Calculated properties

When a surface Ru atom (bonded to 6 Al and 4 Ru, and to C and Al of the adsorbate; 0.2 Å above the adsorbate-free surface's top heavy atom) beside reacted AlMe2Cl (split into C2H6Al (on Ru) and Cl (on Al and Ru)) on pristine RuAl(110) (surface coverage 1.00 nm⁻²) is calculated with r²SCAN+rVV10 (remark: other products may be lower), the shortest bond length Ru-Al is 2.56 Å, the longest bond length Ru-Al is 2.71 Å, the shortest bond length Ru-Ru is 2.94 Å, the longest bond length Ru-Ru is 3.14 Å, the bond length Ru-C (to the adsorbate) is 2.32 Å and the bond length Ru-Al (to the adsorbate) is 2.44 Å.